DFT results

SnWO₅ in Cc, -2% uniaxial strain along [010]
functional: r2SCAN
volume per atom: 11.9 A^3/atom